| formula | space group | functional | remark | mixing enthalpy with respect to R-3m CaPd2Sn and R-3m CaPd2Pb [meV atom⁻¹] |
|---|---|---|---|---|
| Ca3Pd6SnPb2 | Immm | BEEF-vdW | doubtful: it includes the strain energy of another functional's geometry | -8.366 |